With rVV10, we obtain for MnTe (P4/nmm) (remark: not the ground state) a magnetic moment of 0.8 μB/atom.

With optB88-vdW, we obtain for SrCaIr2O6 (C2/m) a magnetic moment of 0.0 μB/atom.